Simulation summary

HSE06+D3 gives Cl3F (Cmc2_1) a distance from chlorine to the furthest atom in its first coordination sphere of 1.968 Å. HSE06 hybrid DFT predicts that ordered Cs0.25K0.75Cl (Cmmm) has a distance from chlorine to the furthest atom in its first coordination sphere of 3.392 Å. HSE06+D3 predicts that NBrCl (P-1) has a distance from chlorine to the furthest atom in its first coordination sphere of 2.372 Å. HSE06+D3 predicts that bromine chloride (Cmcm) (+0.5% equibiaxial strain in (100)) has a distance from chlorine to the furthest atom in its first coordination sphere of 2.373 Å. r2SCAN+D3(BJ) predicts that AgBrCl (P21/m) (+2% uniaxial strain along [010]) has a distance from chlorine to the furthest atom in its first coordination sphere of 2.489 Å and a ⟨ε⊥⟩ of -0.776 %. r2SCAN meta-GGA predicts that Cu2TlCsBr3Cl (P1) (-1.2% equibiaxial strain in (001)) has a distance from chlorine to the furthest atom in its first coordination sphere of 2.125 Å. r2SCAN+D3(BJ) gives PdSe2Br2Cl4 (P-1) (at 2 gigapascals) a distance from chlorine to the furthest atom in its first coordination sphere of 2.310 Å and a volume change of -11.73 %. r2SCAN+D3(BJ) gives C2H3AgClN (P21/m) (at 3 GPa) a distance from chlorine to the furthest atom in its first coordination sphere of 2.525 Å and a volume change of -12.76 %. r2SCAN meta-GGA gives Sr4As2ClBr (P2/m) (-1% biaxial strain in the (100) plane) a distance from chlorine to the furthest atom in its first coordination sphere of 3.306 Å and a strain along the (100) plane normal of 0.853 %. HSE06+D3 predicts that ordered BCl1.5I1.5 (Pm) (at 4.5 gigapascals) has a distance from chlorine to the furthest atom in its first coordination sphere of 1.728 Å and a volume change of -32.08 %. rVV10 predicts that PtCl3I (C2/m) (+1.2% equibiaxial strain in (001)) has a distance from chlorine to the furthest atom in its first coordination sphere of 2.477 Å and a strain along the (001) plane normal of -1.601 %. r2SCAN meta-GGA gives FrBrCl (C2/m) (at 2 GPa) a distance from chlorine to the furthest atom in its first coordination sphere of 2.787 Å and a volume change of -13.29 %.